First-principles data

## wurtzite AlN co-doped with Mg (33.3% of cation sites) and V (16.7% of cation sites), σ = 0, monodomain, single SQS configuration, Al24Mg16V8N48
DFT (LDA) results
remark: not checked against measurements; the gap is narrow, which makes responses unsure
elastic modulus C11: 284 GPa
elastic modulus C12: 132 GPa
elastic modulus C13: 117 GPa
elastic modulus C33: 162 GPa
elastic modulus C44: 84 GPa

## polar Pca2₁ ZrO2 with cation-site fractions of 6.25% Y and 6.25% Ta, (001)-oriented film, ε = +2% (biaxial), one Zr28Y2Ta2O64 special quasirandom structure, monodomain, x1 along the long cell axis, x3 along P referenced to fluorite
DFT (LDA) results
remark: not checked against measurements
elastic modulus C11: 299 GPa
elastic modulus C22: 364 GPa
elastic modulus C33: 332 GPa
elastic modulus C23: 113 GPa
elastic modulus C13: 92 GPa
elastic modulus C12: 102 GPa

## polar orthorhombic (Pca21) HfO2, (011) film at +3% biaxial strain, single domain, axis 1 the long one and 3 along the polarization as counted from fluorite
DFT-r2SCAN results
remark: not checked against measurements
elastic modulus C11: 71 GPa
elastic modulus C22: 351 GPa
elastic modulus C33: 343 GPa
elastic modulus C23: 89 GPa
elastic modulus C13: -20 GPa
elastic modulus C12: 27 GPa

## polar Pca2₁ HfO2 with cation-site fractions of 3.12% Al and 3.12% V, stress-free, one Hf30AlVO64 SQS, monodomain, 1 = long axis, 3 = polarization direction with fluorite as the nonpolar reference
DFT-PBEsol results
remark: not checked against measurements
elastic modulus C11: 319 GPa
elastic modulus C22: 375 GPa
elastic modulus C33: 379 GPa
elastic modulus C23: 124 GPa
elastic modulus C13: 98 GPa
elastic modulus C12: 122 GPa